Calculated properties

When the band of the Ge-H stretch of GeH bonded to three Si (one mode per cell) at the reacting site before the step H* + H* → H2(g) (at neighbouring atoms of two dimers in one row (Si-H and Ge-H)) on otherwise unpassivated Si(001)-2×1 surface (lateral cell size 2.4 nm²) is calculated with rev-vdW-DF2, the harmonic vibrational frequency is 1990 cm⁻¹.
When the band of the O-H stretch of hydrogen-bonded OH bonded to Si (the 3rd highest in wavenumber of 3 such; one mode per cell) at the reacting site after the step O-H* + SiMe3(NMe2) → O-SiMe2(NMe2)* + CH4 on amorphous SiO2 with 4.1 OH per nm² (1.5 nm² cell) is calculated with r²SCAN+rVV10 (remark: such values missed their lab check in r2SCAN+rVV10; one small patch, and a learned potential made the glass; noisy force constants; the product may have lower forms), the harmonic vibrational frequency is 2391 cm⁻¹ and the ν̃_harm with H replaced by ²H is 1772 cm⁻¹.
When a gain peak (mostly the scissor of NH2 bonded to Hf and Si; the higher in wavenumber of 2 such) in the infrared difference spectrum (after less before, reacting groups only, field normal to the surface, 20 cm-1 line width) of the step N-H* + Hf(OMe)4 → N-Hf(OMe)3* + MeOH on (0001) surface of β-Si₃N₄ bearing 6.0 NH₂ and 6.0 NH per square nanometer (lateral cell size 1.5 nm²) is calculated with r²SCAN+rVV10 (remark: such values missed their lab check in r2SCAN+rVV10; the product may have lower forms), the harmonic vibrational frequency is 1588 cm⁻¹.